DFT results

With detailed balance with unit sticking on r²SCAN+rVV10//rev-vdW-DF2, we obtain for adsorbed O2 on Ir(100) (remark: the same calculation in rev-vdW-DF2 missed its lab check on binding energies) a desorption rate constant at 200 °C, log10(k/s⁻¹) of -3.5, a desorption rate constant at 300 °C, log10(k/s⁻¹) of 0.0 and a desorption rate constant at 400 °C, log10(k/s⁻¹) of 2.5. With HSE06 on r²SCAN geometries, we obtain for an extra Zn atom in amorphous Si2N2O (charge 0, mean over cells) (remark: not checked against measurements; a learned potential made the glass; the guest binds to a flaw of the glass in some cells; the glass settles at the lowest site, which raises the barrier) an activation barrier for moving 10 Å from the ground-state site of 3.02 eV. Calculations on NO adsorbed on fluorinated anatase TiO2(101), with 5.2 terminal F and 5.2 bridging F per nm² (coverage 0.86 per nm², intact) with r²SCAN+rVV10 (remark: not checked against measurements; the gap nearly closes, so it's sensitive to the cell and method) yield an adsorbate binding energy E_b (more negative = stronger binding) of -0.40 eV. With r²SCAN+rVV10//rev-vdW-DF2, we obtain for SiH4* → SiH3* + H* on Rh(111) already carrying 11.9 × 10¹⁴ F adatoms/cm² (in-plane cell area 1.01 nm²) (remark: the same calculation in rev-vdW-DF2 missed its lab check on clean surfaces' barriers; an adsorbed state may be short-lived; the slab's lower magnetic state isn't used; the top lies below the separated reactants or products) an E_TS − E(separately adsorbed products) of -0.27 eV. Calculations on Sc on Hf's site next to Ti on Hf's site in HfZrO4 (space group Pc) (polar orthorhombic phase, Hf and Zr in alternate (001) planes, charge 0, spin 1/2, about C1 symmetry, nucleus: Zr with 7 O at 2.02 to 2.29 Å, 2.28 Å from the atom with the most spin) with DD-PBE0 on HSE06 geometries (remark: hardly checked against measurements for such a metal; a lower, rearranged state exists; the isotropic part lacks core polarization) yield a b(⁹¹Zr) (axial hf coupling, A∥ = a + 2b) of -0.38 MHz. With optB88-vdW//rev-vdW-DF2, we obtain for O-precovered Mo(110) (11.4 O per nm²) with adsorbed Mo(CH2CHCHCH2)3 (in-plane cell area 1.75 nm²) (remark: the same calculation in rev-vdW-DF2 missed its lab check on clean surfaces; the layer has a lower arrangement that the search missed) an adsorption energy ΔE_ads (exothermic negative) of -2.07 eV. With r²SCAN ΔSCF on r²SCAN+rVV10 geometries, we obtain for a C atom (in CF2; bonded to 2 F, and to F and Si of the surface) of reacted CF2 (turned into CF3 (with F from the slab, on Si)) on fluorine-terminated (101) surface of α-cristobalite SiO2 with 4.9 F atoms/nm² (coverage = 0.61/nm2) (remark: not checked against measurements; other products may be lower) a C 1s core-level shift with respect to C bound to 2 F atoms in gaseous CF2 of -0.61 eV, a C 1s BE shift, initial-state part (reference: C bonded to 2 F in gas-phase CF2) of 1.44 eV and a core-hole screening part of the C 1s CLS relative to C coordinated to 2 F in an isolated CF2 molecule of -2.05 eV. With r2SCAN, we obtain for a Zn atom (bonded to 3 O at 1.88 to 1.95 Å) in a-GaZnO (Ga:Zn = 1:2) (defect-free, melt-quenched sample 4) (remark: such values missed their lab check; a learned potential made the glass) a ⁶⁷Zn C_Q of 52.3 MHz and a quadrupolar asymmetry of 0.31. Calculations on an O atom (neighbours Ga at 1.82 Å (which has 4 O), Ga at 1.89 Å (4 O), Zn at 1.97 Å (4 O)) in underdense amorphous InGaZnO4 of density 5.53 g/cm³ (sample 7, generated by quenching, no defect introduced, smeared by 1 eV, energy axis anchored to the peak position measured for ZnO) with r²SCAN with half a core hole (remark: not checked against measurements; a learned potential made the glass) yield a σ_abs at the only O K-edge peak of 1.60 Mb. Calculations on the two-HF pathway for Si–N cleavage of the silicon nitride model cluster Si(NH2)2(OH)-NH2 in water (+3 explicit H2O, [etchant] = 1 mol/L, preassociated, alternative path 2 (not the lowest), associative) with LC-ωPBE-D3(BJ)/SMD//B3LYP-D4 (remark: this method missed its lab check; ωB97M-V's Si-N barriers are far below those from measured etch rates) yield a Δ‡G at 25 °C (greatest increase from the reactants or any preceding local minimum) of 51.9 kJ mol⁻¹. Calculations on MoCl4(ads) → MoCl3(ads) + Cl(ads) on tetragonal MoSi2(112) (Si termination, Si precoverage 16.9 nm⁻²) (in-plane cell area 1.24 nm²) with RPBE//rev-vdW-DF2 (remark: the surface itself rearranges; the layer rearranges into a lower form than its reference; the layer has a lower arrangement that the search missed; counts from the reactant's rearranged layer; the barrier may be too low, as DFT didn't follow the whole path) yield an activation energy (E_a) relative to the adsorbed reactant state of 0.16 eV. Calculations on a Ga atom (neighbours O at 1.80, 1.83 and 1.85 Å; H at 1.71 Å; nearest metal Ga at 3.04 Å; 1.71 Å from the defect) at an O vacancy holding two H (charge +2; as one H on metal and a hydroxyl; the missing O was bonded to 3 Ga; nearest metals Ga at 1.9 Å, Ga at 1.9 Å, Ga at 3.1 Å, Ga at 3.8 Å and Ga at 3.9 Å) in a-InGaO (In:Ga = 1:5) with LAK ΔSCF on r²SCAN geometries (remark: not checked against measurements; a learned potential made the glass; without the cell's charged background, about 0.2 eV higher per unit of positive charge) yield a Ga 2p core-level binding energy shift relative to the Ga average in the defect-free film of 0.40 eV. Calculations on the reaction Ga* + Cl* + HCOOH(g) → Ga(HCOO)* + HCl(g) at a top Ga atom (originally bonded to 3 N and 2 Cl) on GaN(0001), with three Cl for every four top Ga atoms (1.05 nm² cell) with HSE06-D3(BJ)//r²SCAN+rVV10 (remark: not checked against measurements; the polar slab has an unscreened field) yield an energy change on ligand uptake of -0.52 eV. Calculations on the reaction Ru(hfac)2(CO)2(g) + 5 H2(g) + 6 O2(g) → Ru(s) + 6 CO2(g) + 6 CO(g) + 12 HF(g) (hfac: hexafluoroacetylacetonate) with optB88-vdW//rev-vdW-DF2 (remark: this method missed its lab check, putting depositions too far uphill) yield a reaction energy from total electronic energies of -23.78 eV, a ΔG at 200 °C with each gas at 1 bar of -32.89 eV, a ΔG at 300 °C with each gas at 1 bar of -34.80 eV and a ΔG at 400 °C with each gas at 1 bar of -36.71 eV. With PBEsol on HSE06 geometries, we obtain for a complex of Mg at the Al position and Y at the Al position in α-aluminium oxide (space group No. 167) (q = +2, S = 3/2, approximately C1 symmetry) a summed spin population Σρ(Al) of -0.03 electrons, a summed spin population Σρ(Mg) of 0.00 electrons, a summed spin population Σρ(O) of 3.00 electrons and a summed spin population Σρ(Y) of 0.02 electrons. Calculations on a Ge dangling bond (backed by two Si and one Ge) near the interface of SiO2 on relaxed Si0.5Ge0.5(001) (1.4 Å into the Si0.5Ge0.5 from interface 1, total charge 0, reaction: Ge• + HF → Ge-F + H) with r2SCAN (remark: one path at one site in one model; the released atom ends up bonded, not free; not checked against measurements) yield a forward barrier height of 1.71 eV, a reverse barrier of 1.20 eV and a reaction energy of 0.51 eV.